{"formula": "zinc-blende SiGe", "sg": "F-43m", "case": "P on Ge's site next to Sb on Si's site, an ordered alloy, charge +1, spin 1/2, about C3v symmetry, nucleus: Si with 4 Ge at 2.39 to 2.40 Å, 9.64 Å from the atom with the most spin, mean of 3 alike", "xc": "DD-PBE0 on HSE06 geometries", "spin density integrated over the atom's Voronoi cell [electrons]": 0.006}
{"formula": "monoclinic HfO2", "sg": "P2_1/c", "case": "complex of Hf-site Sn and Hf-site Ca, charge -1, spin 1/2, about C1 symmetry, nucleus: Hf with 7 O at 2.04 to 2.21 Å, 3.14 Å from the atom with the most spin", "xc": "DD-PBE0 on HSE06 geometries", "remark": "this charge is never the stable one", "spin density integrated over the atom's Voronoi cell [electrons]": -0.005}
{"formula": "diamond-cubic Ge", "sg": "Fd-3m", "case": "As on Ge's site next to a vacancy of Ge, at the measured lattice, charge 0, spin 1/2, about Cs symmetry, nucleus: Ge with 4 Ge at 2.44 to 2.48 Å, 2.48 Å from the atom with the most spin, mean of 2 alike", "xc": "DD-PBE0 on HSE06 geometries", "remark": "probably depends on the cell's size; sensitive to the k-mesh", "spin density integrated over the atom's Voronoi cell [electrons]": 0.041}
{"formula": "diamond cubic Si", "case": "complex of a substitutional In dopant and a substitutional Au dopant, charge 0, spin 1, about C3v symmetry, nucleus: Si with 4 Si at 2.35 to 2.36 Å, 7.73 Å from the atom with the most spin, mean of 6 alike", "xc": "DD-PBE0 on HSE06 geometries", "remark": "the ground state is unsure", "spin density integrated over the atom's Voronoi cell [electrons]": 0.013}